First-principles data

## As1 Ga1, Ga_As-H_i associate, N↑ − N↓ equivalent to 0 μB at q = +1 and 1 μB at q = 0
HISS results
remark: the spin is unsure; such barriers missed their lab check, and real ones can be far lower
Marcus capture barrier (electron capture at charge +1): 0.43 eV
classical capture barrier from the configuration-coordinate curves (hole capture at charge 0): 0.00 eV
Marcus capture barrier (hole capture at charge 0): 0.01 eV